First-principles data

[DFT-r2SCAN] MnOs (space group Pmma): energy of formation = -0.06 eV per atom
[the RPA on formation and cohesion (on r2SCAN's orbitals)] PbMoF6 (space group P-1): cohesive energy by the RPA = 4.15 eV per atom, formation energy by the RPA = -2.44 eV per atom
[DFT-r2SCAN] beta-Fe2O3: net moment = 0.00 μB per atom [lab value: Fe2O3 (γ (maghemite)): saturation moment per atom 0.478 μB]
[r2SCAN+rVV10] GeSiTe3 (space group P-31m): volume = 29.0 Å³ per atom
[DFT-r2SCAN] Pt3In2 (space group P63/mmc): net moment = 0.00 μB per atom
[DFT-r2SCAN] Y3Ni4As4 (space group Immm): shear modulus = 64 GPa, Young's modulus = 163 GPa
[diffusion Monte Carlo on cohesion (with LDA's fixed nodes)] Ba4Mg(CN2)4F2 (space group P21/c): cohesive energy by diffusion Monte Carlo = 5.64 eV per atom
[a photovoltaic cell's simulation (drift-diffusion, with HSE06's gap and AMSET on r2SCAN's bands)] BiSe2 (space group C2/m): cell efficiency under the laser at 638 nm = 16.6 %, fill factor under the laser at 638 nm = 71 %, short-circuit current per watt under the laser at 638 nm = 513 mA/W, open-circuit voltage under the laser at 638 nm = 0.46 V